Within r2SCAN, from the optical spectrum, Ni<sub>6</sub>GaAs (P4/mmm) (wavelength: 1240, thickness: 10) is found to have a plasma energy of the free electrons of 2.19 eV.

SrLa<sub>4</sub>Si<sub>3</sub>O<sub>13</sub> (P6<sub>3</sub>) was studied in HSE06 hybrid DFT, where its theoretical least direct gap equals 6.47 eV.

Rb<sub>2</sub>InGe<sub>4</sub>As<sub>7</sub> (Cm) was studied in r2SCAN+rVV10 (remark: without scattering by electrons), where its lattice thermal conductivity along a at 300 K by the Boltzmann equation in r2SCAN equals 0.38 W/(m K), its lattice thermal conductivity along b at 300 K by the Boltzmann equation in r2SCAN equals 3.28 W/(m K), its lattice thermal conductivity along c at 300 K by the Boltzmann equation in r2SCAN equals 0.93 W/(m K), its mean lattice thermal conductivity with one isotope of each element at 300 K by the Boltzmann equation in r2SCAN equals 1.56 W/(m K) and its lattice thermal conductivity in its best direction at 300 K by the Boltzmann equation in r2SCAN equals 3.28 W/(m K).

Within r2SCAN+rVV10, chalcopyrite LiAlTe<sub>2</sub> is found to have a lattice thermal conductivity along a at 300 K by the Boltzmann equation in r2SCAN of 5.61 W/(m K), a lattice thermal conductivity along b at 300 K by the Boltzmann equation in r2SCAN of 5.61 W/(m K), a lattice thermal conductivity along c at 300 K by the Boltzmann equation in r2SCAN of 7.56 W/(m K), a free path beyond which half of the heat is carried at 300 K by the Boltzmann equation in r2SCAN of 78.9 nm, a mean lattice thermal conductivity with one isotope of each element at 300 K by the Boltzmann equation in r2SCAN of 6.52 W/(m K) and a share of the heat-carrying phonons' scattering that is by four-phonon collisions at 300 K by the Boltzmann equation in r2SCAN of 15.4 %.

fergusonite LuNbO<sub>4</sub> was studied in r2SCAN meta-GGA, where its shear modulus equals 65 GPa and its Young's modulus equals 172 GPa.

Mg<sub>2</sub>BiN (Pnma) was studied in HSE06 hybrid DFT, where its volume equals 20.2 Å³ per atom.

BaBi<sub>2</sub>O(BO<sub>3</sub>)<sub>2</sub> (P6<sub>3</sub>/m) was studied in r2SCAN+rVV10, where its volume equals 13.7 Å³ per atom.

As measured, MgB2 (P6/mmm) has a band gap of 0 eV (a metal, no gap). AlB2-type MgB<sub>2</sub> was studied in r2SCAN+rVV10, where its theoretical band gap equals 0.00 eV.